We ran r²SCAN on Sn in place of Ge or Si at the interface of Ge on Si(110) (1.59×10¹⁴ per cm²) and found that its energy for Ge-site substitution in the second atomic layer of Ge with respect to the main interfacial site is 0.01 eV and its site energy w.r.t. the main interface site (substitutional, bulk-like Ge) is 0.02 eV.

When a SnF3(100) (Fm-3m)/PbSe(100) (Fm-3m) stack is calculated with r2SCAN+rVV10, the ideal work of separation is 0.25 J/m², the d_min (film–substrate) is 2.66 Å and the interface dipole is 0.13 eV.